DFT results

1. Ba3Zn2Ge4 (#12): HSE06 (remark: doubtful: it includes the strain energy of another functional's geometry) formation energy -0.6 eV/atom
2. Ta3Ir (Pm-3n): BEEF-vdW formation energy -0.5 eV/atom